Simulation summary

Compound; Space group; System; Functional; Distance from the Bi atom to its nearest neighbour, Se (charge +3) [Å]; Displacement of the Bi atom from the lattice site (charge +3) [Å]; Distance from the Bi atom to its nearest neighbour, Ge (charge +1) [Å]; Displacement of the Bi atom from the lattice site (charge +1) [Å]; Distance from the Bi atom to its nearest neighbour, Ge (charge 0) [Å]; Displacement of the Bi atom from the lattice site (charge 0) [Å]
cristobalite-like GeSe2; I-42d, #122; Bi_Se center; DD-RSH-CAM; 2.82; 1.87; 2.77; 1.01; 2.70; 0.58